At the AMSET without the carriers' screening of phonons (r²SCAN's bands fitted to HSE06's, with spin-orbit coupling) level, KMgBO₃ (P2₁3, cubic) shows a mobility of electrons at 900 K by AMSET of 4 cm²/(V s), a peak power factor with electrons at 900 K by AMSET of 1.8 μW/(cm K²), a Seebeck coefficient with 10¹⁹ electrons per cm³ at 900 K by AMSET of -350 μV/K, a peak figure of merit with electrons at 900 K for an assumed lattice of 0.14, a mobility of electrons at 900 K by AMSET along the second-best axis of 4 cm²/(V s) and a rate at which polar phonons scatter electrons in the pure crystal at 900 K of 770.9 per ps.
According to AMSET without the carriers' screening of phonons (r²SCAN's bands fitted to HSE06's, with spin-orbit coupling), Cd₂ZnSe₃ (Cmc2₁, orthorhombic) (temperature: 900, bands: hse06, carriers: electrons, doping: 19) has a mobility of electrons at 900 K by AMSET of 95 cm²/(V s), a mobility of electrons at 900 K by AMSET along the second-best axis of 97 cm²/(V s), a share of polar phonons in the pure crystal's scattering of electrons at 900 K of 95 %, a rate at which polar phonons scatter electrons in the pure crystal at 900 K of 120.5 per ps, a mobility with 10¹⁹ electrons per cm³ at 900 K by AMSET of 78 cm²/(V s) and a conductivity with 10¹⁹ electrons per cm³ at 900 K by AMSET of 125 S/cm.
According to AMSET without the carriers' screening of phonons (r²SCAN's bands fitted to HSE06's, with spin-orbit coupling), RbZn4P3 (P4/mmm) has a mobility of electrons at 900 K by AMSET of 22 cm²/(V s), a peak power factor with electrons at 900 K by AMSET of 5.6 μW/(cm K²), a Seebeck coefficient with 10¹⁹ electrons per cm³ at 900 K by AMSET of -320 μV/K, a peak figure of merit with electrons at 900 K for an assumed lattice of 0.41, a mobility of electrons at 900 K by AMSET along the second-best axis of 33 cm²/(V s) and a rate at which polar phonons scatter electrons in the pure crystal at 900 K of 249.3 per ps.
At the AMSET without the carriers' screening of phonons (r²SCAN's bands fitted to HSE06's, with spin-orbit coupling) level, MgZnO2 (P3m1) shows a mobility of electrons at 900 K by AMSET of 17 cm²/(V s), a peak power factor with electrons at 900 K by AMSET of 2.8 μW/(cm K²), a Seebeck coefficient with 10¹⁹ electrons per cm³ at 900 K by AMSET of -274 μV/K, a peak figure of merit with electrons at 900 K for an assumed lattice of 0.20, a mobility of electrons at 900 K by AMSET along the second-best axis of 18 cm²/(V s) and a rate at which polar phonons scatter electrons in the pure crystal at 900 K of 274.1 per ps.
According to AMSET without the carriers' screening of phonons (r²SCAN's bands fitted to HSE06's, with spin-orbit coupling), MgCdSe₂ (Pna2₁, orthorhombic) (temperature: 900, bands: hse06, carriers: electrons, doping: 19) has a mobility of electrons at 900 K by AMSET of 43 cm²/(V s), a mobility of electrons at 900 K by AMSET along the second-best axis of 42 cm²/(V s), a share of polar phonons in the pure crystal's scattering of electrons at 900 K of 96 %, a rate at which polar phonons scatter electrons in the pure crystal at 900 K of 192.5 per ps, a mobility with 10¹⁹ electrons per cm³ at 900 K by AMSET of 37 cm²/(V s) and a conductivity with 10¹⁹ electrons per cm³ at 900 K by AMSET of 59 S/cm.